Hf0.5Zr0.5O2 (polar orthorhombic, No. 29) doped with Y and Ta on 6.25% and 6.25% of the cation sites respectively (film orientation (001), biaxial strain 0%, one Hf14Zr14Y2Ta2O64 SQS, switching path: uniform, polar ↔ spacer layer swap) was studied in HSE06 on r²SCAN+rVV10 geometries, where its theoretical band gap (at the transition state) equals 5.55 eV.

Within optB86b-vdW, a two-layer PtSSe on PtS2 heterostructure in the AbC BaC stacking, with Se-Pt-S sequence from the bottom in the top layer (registry given bottom first, anions in caps, strained to a shared lattice constant a) (remark: not checked against measurements) is found to have a theoretical band gap of 0.92 eV.

layered hexagonal (held flat) AlN with Zn on 8.33% of the cation sites and Zr on 8.33% of the cation sites (clamped to the wurtzite phase's (0001) plane at +3% biaxial strain, one quasi-random Al40Zn4Zr4N48 cell) was studied in r²SCAN+rVV10 (remark: the same calculation in HSE06 missed its lab check), where its theoretical band gap (counting any defect levels) equals 2.25 eV.

Mg-doped wurtzite GaN with 18.8% cation substitution and compensating N vacancies on 6.25% of N sites (zero stress, single Ga39Mg9N45 SQS, homogeneous polarization switching via the nonpolar h-BN-like phase) was studied in r²SCAN+rVV10 (remark: a structure wasn't relaxed in its final electronic state; a structure has almost no gap, so the k-mesh may be too coarse), where its theoretical band gap (at the transition state) equals 0.00 eV.